Computed values

- GaAl2BN4 in I-42m, +0.8% biaxial strain in the (100) plane: DFT-PBEsol directional harmonic mean hole mass ⟨1/mh*⟩⁻¹ 0.585 m0, G_Hill 145.5 GPa, Young's modulus (Voigt–Reuss–Hill average) 358.4 GPa, energy relative to the unstrained structure 1.206 meV atom⁻¹, mean in-plane stress (negative in compression) 2.786 GPa